DFT results

Task: estimate the GGA-PBEsol result for HgCdMg$_{2}$Se$_{4}$ in Cm.
Answer: bulk modulus 49 GPa

Task: estimate the PET-MAD-S 1.6 (machine-learned potential) result for ScTiPd3Au4 in Cm.
Answer: bulk modulus 132 GPa

Q: What does SevenNet-l3i5 (machine-learned potential) give for Sc6O4N in C2?
A: The bulk modulus is 157 GPa.

Task: estimate the PET-OMat-S (machine-learned potential) result for PtNiRh$_{3}$Ir$_{2}$ in P$\bar{1}$.
Answer: bulk modulus 261 GPa

Task: estimate the r²SCAN result for Sn$_{2}$Cd$_{2}$PAs$_{3}$ in C2.
Answer: bulk modulus 58 GPa

Task: estimate the r²SCAN result for Rh$_{5}$IrW$_{2}$ in Amm2.
Answer: bulk modulus 324 GPa

Q: What does MACE-MPA-0 (machine-learned potential) give for Au$_{6}$PdCoMn in Cm?
A: The bulk modulus is 139 GPa.

Task: estimate the PET-OMat-S (machine-learned potential) result for Zn$_{4}$Ag$_{3}$CuHf$_{4}$Mg$_{4}$ in P$\bar{4}$3m.
Answer: bulk modulus 90 GPa